Calculated properties

LaFe4Sn6 (#121), 119Sn Mössbauer spectrum / r2SCAN meta-GGA / site-averaged isomer shift δIS (CaSnO3 or SnO2 reference) 2.15 mm/s